compound  space group  case  method  remark  result  measured
Ca$_3$Zn  Pm$\bar{3}$m  -  r2SCAN+SOC  -  density of electronic states g(E) within roughly 0.2 eV on either side of the Fermi level 1.109 states/eV per atom  -
PbHg$_2$ZnTe$_4$  Pmm2  -  PET-MAD-S 1.6+D3(BJ) (machine-learned potential)  -  formation enthalpy -0.28 eV atom⁻¹  -
K$_3$H$_2$F  I4/mmm  -  HSE06  -  volume per atom 21.3 A^3/atom  -
SrAl2Se4  I422  -  rVV10  doubtful: it includes the strain energy of another functional's geometry  formation enthalpy -1.27 eV atom⁻¹  -
Hf2Zr3Cu  P4/mmm  -  rSCAN  doubtful: it includes the strain energy of another functional's geometry  formation enthalpy -0.03 eV atom⁻¹  -
Zr$_2$Mo  P$\bar{3}$m1  -  HSE06  -  formation enthalpy 0.14 eV atom⁻¹  -
Ru$_2$Co  P6$_3$/mmc  -  PBEsol  -  formation enthalpy 0.26 eV atom⁻¹  -
WZ AlAs  -  under an applied pressure of 1 GPa  r²SCAN  -  minimum optical phonon frequency ω$_{min}$ at the Γ point (imaginary modes negative) 75.31 1/cm; directionally averaged lattice thermal conductivity κ$_L$ at 300 K 91.02 W/m-K; κ$_L$ perpendicular to c at 300 K 91.67 W/m-K; c-axis component of the lattice thermal conductivity tensor at 300 K 89.74 W/m-K; directionally averaged lattice thermal conductivity at 300 K without isotope scattering 91.02 W/m-K  AlAs (F-43m) at ambient pressure: thermal conductivity 0.8 W/(cm K) (300 K), thermal conductivity 0.91 W/(cm K); AlAs (zincblende, F-43m) at ambient pressure: thermal conductivity 0.8 W/(cm K)
matlockite-type BaFCl  P4/nmm  +1.2% shear strain between [001] and [110]  r2SCAN+D4  -  elastic strain energy 0.225 meV per atom; shear component of the stress tensor 0.259 GPa  -
ordered In$_{0.5}$Al$_{0.5}$N  R$\bar{3}$m  -  GLLB-SC  -  calculated electronic band gap 3.16 eV  In0.5Al0.5N (alloy, wurtzite, P63mc): optical gap 2.56 eV (film, sputtered on sapphire, degenerate n-type 10^20-10^21 cm-3, Burstein-Moss shifted)
KBaHf2O6  Fm-3m  -  GAM  -  volume per atom 14.8 A^3/atom  -
ordered In$_{0.5}$Al$_{0.5}$Se  P$\bar{1}$  -  LDA  -  hole eff. mass (directional harmonic avg.) 0.295 m₀  -
NaGaO$_2$  I$\bar{4}$2d  -  PET-OMat-S (machine-learned potential)  -  minimum optical phonon frequency ω$_{min}$ at the Γ point (imaginary modes negative) 135.6 1/cm  -
Na2AsPS4  P1  +2% uniaxial strain along [001]  PBEsol  -  volume per atom 22.7 A^3/atom  -
As$_4$SiS$_8$  F$\bar{4}$3m  under an applied pressure of 1 GPa  r²SCAN  -  static dielectric constant ε$_0$ 26.4  -
Ag$_3$Cu  I4/mmm  -  EAM (force field)  without LO-TO splitting  highest Γ-point phonon frequency 187 1/cm  -
WFeCoSi  F$\bar{4}$3m  at the lattice parameters of NbFeCoSi  PET-OMat-S (machine-learned potential)  -  minimum optical phonon frequency ω$_{min}$ at the Γ point (imaginary modes negative) 143.6 1/cm  -
HfFe$_5$  F$\bar{4}$3m  under an applied pressure of 7.5 GPa  HSE06  -  minimum optical phonon frequency ω$_{min}$ at the Γ point (imaginary modes negative) 167.4 1/cm  -
CaI$_2$  P$\bar{6}$2m  -  PBEsol  -  largest normal-mode wavenumber at the simulation cell's Brillouin-zone center 151.7 1/cm  -
La$_2$MgZnN  P4/mmm  under an applied pressure of 1.5 GPa  HISS  -  volume per atom 22.3 A^3/atom  -
Hf1 Mo1 O6 W1  P1, no. 1  -  PBEsol  not the ground state; doubtful  magnetization M 0.19 Bohr magnetons per atom  -
Mg$_2$Zn$_5$STe$_6$  R3m  -  PET-OMat-S (machine-learned potential)  -  K$_0$ 40 GPa  -
ordered ScPt$_2$Zn$_{0.5}$Cd$_{0.5}$  Cmmm  -  PBEsol  doubtful: it relaxed to a cell whose proportions differ from the given one's by over 8%  K$_0$ 173 GPa  -
Cd2Zn3S2Te3  R3m  at 1 GPa  r²SCAN  -  minimum optical phonon frequency ω$_{min}$ at the Γ point (imaginary modes negative) 24.18 1/cm  -
CdPbS$_2$  R3m  at the lattice parameters of CdHgS$_2$  HSE06  -  minimum optical phonon frequency ω$_{min}$ at the Γ point (imaginary modes negative) -50.30 1/cm  -
BaTe$_3$  P$\bar{4}$2$_1$m  -  PBEsol  -  volume per atom 32.9 A^3/atom  -
Ta$_3$GaC  Cmcm  -  r²SCAN  -  formation enthalpy -0.58 eV atom⁻¹  -
Ti$_2$Zn  P6$_3$/mmc  -  r²SCAN  doubtful: a missing or small moment may come from starting with too little spin, or none  D$_{calc}$ 5.589 g/cc; average nearest-neighbor distance ⟨d$_{NN}$⟩ 2.642 Å; length of lattice vector a 4.488 Å; c-axis lattice parameter 5.488 Å; average nearest-neighbor distance at the 11-coordinate Zn site 2.805 Å  -
NbTeSe$_4$  C2/c  -  HSE06+D3(BJ)  -  formation enthalpy -0.37 eV atom⁻¹  -
Na2SrAsF  P4/mmm  -  r²SCAN  -  effective mass of electrons 0.19 m₀  -
Al$_3$PAs$_2$  Imm2  -  LDA  doubtful  effective mass of electrons 0.31 m₀  -
ordered Hf$_{0.75}$Ti$_{0.25}$RhP  P$\bar{4}$3m  -  HSE06  -  calculated min. direct gap 1.891 eV  -